Simulation summary

With r2SCAN+D3(BJ), we obtain for berndtite (SnS2) [P-3m1, trigonal] (ε_biax = -4.5% in the (0001) plane) a strain normal to the (0001) plane of 2.994 %. With PET-MAD-S 1.6 (machine-learned potential), we obtain for rhombohedral FrBaF3 [R3c, rhombohedral] a formation energy of -3.57 eV/atom. With BEEF-vdW, we obtain for trigonal CaInGe [P3m1, trigonal] a formation energy of -0.35 eV/atom. With rev-vdW-DF2, we obtain for rhombohedral WSTe [R3m, rhombohedral] (P = 2 GPa) a change in volume of -3.765 %.